At the DFT-LDA level, CsKCu2Cd2S4 (Cmm2) (remark: doubtful: the cell and its end members may not have kept one structure) shows a mixing enthalpy with respect to Cmme CsCuCdS2 and Cmme KCuCdS2 of 7.581 meV atom⁻¹.